DFT results

HSE06 + SOC gives electrons in RbAuI3 (space group C2/m) a thermopower S with 1e+18 carriers/cm³ at 900 K of -350 uV/K, a thermopower S with 1e+19 carriers/cm³ at 900 K of -366 uV/K, a thermopower S with 1e+20 carriers/cm³ at 900 K of -179 uV/K and a thermopower S with 1e+21 carriers/cm³ at 900 K of -51 uV/K. r2SCAN + SOC predicts that n-type carriers in hexagonal LuCuO2 (space group P63/mmc, #194) has a thermopower S with 1e+18 carriers/cm³ at 900 K of -638 uV/K, a thermopower S with 1e+19 carriers/cm³ at 900 K of -441 uV/K, a thermopower S with 1e+20 carriers/cm³ at 900 K of -259 uV/K and a thermopower S with 1e+21 carriers/cm³ at 900 K of -136 uV/K.